Calculated properties

A neutral vacancy on the In sublattice (V_{In}) in trigonal InAlPSb [P3m1, #156] (pure-element reservoirs, 36-atom supercell) was studied in HSE06 (remark: doubtful: it includes the strain energy of another functional's geometry), where its ΔEf equals 1.30 eV. A neutral vacancy on the Zr sublattice (V_{Zr}) (next to 2 S and 4 Se) in monoclinic ZrSSe [P2/m, #10] (pure-element reservoirs, 24-atom supercell) was studied in MS-PBEl (remark: doubtful: it includes the strain energy of another functional's geometry), where its ΔEf equals 6.60 eV. Within HSE06, a neutral vacancy on the Hf sublattice (V_{Hf}) in cubic ScHfCo4 [F-43m, #216] (pure-element reservoirs, 24-atom supercell) (remark: doubtful: it includes the strain energy of another functional's geometry) is found to have a ΔEf of -9.76 eV. Within r²SCAN+rVV10, neutral antisite Ga on the Sc sublattice (Ga_{Sc}) (site 1 of 2) in rhombohedral ScGaO3 [R3, #146] (pure-element reservoirs, 40-atom supercell) is found to have a ΔEf of 4.12 eV. Within LDA, a neutral vacancy on the Au sublattice (V_{Au}) in tetragonal Ta2Ir2Au [P4/mbm, #127] (pure-element reservoirs, 30-atom supercell) (remark: doubtful: it includes the strain energy of another functional's geometry) is found to have a ΔEf of 2.63 eV. Within r²SCAN+rVV10, a neutral vacancy on the In sublattice (V_{In}) in hexagonal Ta3InB2 [P6_3/mmc, #194] (pure-element reservoirs, 36-atom supercell) (remark: doubtful: it includes the strain energy of another functional's geometry) is found to have a ΔEf of 3.51 eV. Within PBEsol, a neutral vacancy on the Sb sublattice (V_{Sb}) in tetragonal In4GaP3Sb2 [I-4m2, #119] (pure-element reservoirs, 30-atom supercell) is found to have a ΔEf of 1.44 eV. Neutral interstitial C (C_{i}) in trigonal Hf3Ti2W3C4 [P3m1, #156] (pure-element reservoirs, 48-atom supercell) was studied in optPBE-vdW (remark: doubtful: it includes the strain energy of another functional's geometry), where its ΔEf equals -2.39 eV. A neutral interstitial H atom (H_{i}) in trigonal SrCa3Zn8 [P3m1, #156] (pure-element reservoirs, 36-atom supercell) was studied in SG4 (remark: doubtful: it includes the strain energy of another functional's geometry), where its ΔEf equals -0.05 eV. A neutral vacancy on the C sublattice (V_{C}) (next to 6 Ta) in rhombohedral ZrTaC2 [R-3m, #166] (pure-element reservoirs, 32-atom supercell) was studied in r²SCAN, where its ΔEf equals 0.93 eV. A neutral vacancy on the Al sublattice (V_{Al}) (site 1 of 6) in monoclinic Al6P3As2Sb [Cm, #8] (pure-element reservoirs, 36-atom supercell) was studied in r²SCAN, where its ΔEf equals 3.76 eV. Within vdW-DF2, a neutral vacancy on the vanadium sublattice (v_{V}) in orthorhombic Ti5VC3 [Cmmm, #65] (pure-element reservoirs, 36-atom supercell) (remark: doubtful: it includes the strain energy of another functional's geometry) is found to have a ΔEf of 3.57 eV.